DFT results

Q: What does r2SCAN give for S_Al at the (112)[1-10] symmetric tilt grain boundary in θ-CuAl2 (substitutional at an Al site 0.6 Å from the GB plane, one solute per 0.83 nm²) (remark: not checked against measurements)?
A: The segregation energy from a substitutional site in bulk CuAl2 (negative if bound) is -0.43 eV.